First-principles data

Crystal, Space group, System, Theory, Result
Zr2Br3Cl3, P-62m, -, PBE+D3(BJ), a-axis length 6.572 Å; c lattice constant 6.098 Å; mass density 3.847 g/cm3; avg. NN distance rNN 2.597 Å; average nearest-neighbor distance around Zr (CN = 8) 2.724 Å
Pd2NiPtGe4 (palladium nickel platinum germanide), Pm, superlattice with a 2 + 2 repeat, GGA-PBEsol, volume per atom 15.3 Å³/atom